{"formula": "monoclinic Sr₃RuSb₃", "sg": "C2/m, monoclinic", "xc": "DFT (r2SCAN)", "density [g/cm³]": 5.63, "energy above competing phases [meV/atom]": 157, "cohesive energy [eV/atom]": 3.61, "states at Fermi level [per eV per atom]": 0.53}
{"formula": "rhombohedral BiB₄N₄", "sg": "R3̄m, rhombohedral", "xc": "vdW-DF3-opt2", "density [g/cm³]": 4.08, "states at Fermi level [per eV per atom]": 0.054}
{"formula": "tetragonal LaCu₃O₆", "sg": "P4₂/nmc, tetragonal", "xc": "DFT (r2SCAN)", "density [g/cm³]": 6.65, "energy above competing phases [meV/atom]": 111, "cohesive energy [eV/atom]": 4.61, "states at Fermi level [per eV per atom]": 0.17}
{"formula": "monoclinic BaCo₂NbN₃", "sg": "Cc, monoclinic", "xc": "DFT (r2SCAN)", "density [g/cm³]": 6.32, "energy above competing phases [meV/atom]": 164, "cohesive energy [eV/atom]": 5.21}
{"formula": "CdOI2", "sg": "P-1", "case": "no spin", "xc": "r2SCAN+rVV10", "density [g/cm³]": 5.19, "cohesive energy [eV/atom]": 2.41}
{"formula": "orthorhombic Sc₂Ag₃Sb₃", "sg": "Cmcm, orthorhombic", "xc": "r2SCAN+rVV10", "density [g/cm³]": 7.12, "energy above competing phases [meV/atom]": 25, "cohesive energy [eV/atom]": 3.83, "states at Fermi level [per eV per atom]": 0.23}
{"formula": "orthorhombic Ge₅OSe₄", "sg": "Pnma, orthorhombic", "xc": "r2SCAN+rVV10", "density [g/cm³]": 5.15, "energy above competing phases [meV/atom]": 131, "cohesive energy [eV/atom]": 3.74}
{"formula": "tetragonal Mn₂Co₃Be₂₀Al₅", "sg": "I4̄m2, tetragonal", "xc": "DFT (r2SCAN)", "density [g/cm³]": 3.69, "energy above competing phases [meV/atom]": 10, "cohesive energy [eV/atom]": 4.08, "states at Fermi level [per eV per atom]": 0.17}
{"formula": "rhombohedral Mn₂Ti₃N₅", "sg": "R3̄m, rhombohedral", "xc": "r2SCAN+U", "density [g/cm³]": 5.32, "energy above competing phases [meV/atom]": -11, "states at Fermi level [per eV per atom]": 0.16}
{"formula": "monoclinic NiZrWN₄", "sg": "P2/c, monoclinic", "xc": "DFT (r2SCAN)", "density [g/cm³]": 7.60, "cohesive energy [eV/atom]": 6.04}
{"formula": "Sr2LaAlO5", "sg": "Fmmm", "xc": "DFT (r2SCAN)", "density [g/cm³]": 5.42, "cohesive energy [eV/atom]": 6.13}
{"formula": "cubic Gd₃Sc₅O₁₂", "sg": "Ia3̄d, cubic", "xc": "DFT (r2SCAN)", "density [g/cm³]": 5.54, "energy above competing phases [meV/atom]": 91, "cohesive energy [eV/atom]": 7.04}